{"compound": "orthorhombic HfO₂", "space_group": "Pca2₁", "system": "V(O)-Al(Hf) pair", "method": "PBE0", "transition level ε(2+/+) measured from the VBM [eV]": 1.04, "transition level ε(+/0) measured from the VBM [eV]": 4.50, "transition level ε(0/−) measured from the VBM [eV]": 4.81}
{"compound": "orthorhombic Be₂PN₃", "space_group": "Cmc2₁", "system": "Si(N) center, on the 4a site, fractional coordinates 0, 0.35, 0.86", "method": "r²SCAN with HSE06 band edges", "remark": "further charges may be stable", "transition level ε(+/0) measured from the VBM [eV]": 2.45, "transition level ε(+/0) measured down from the CBM [eV]": 3.88, "transition level ε(0/−) measured from the VBM [eV]": 3.76, "transition level ε(0/−) measured down from the CBM [eV]": 2.57}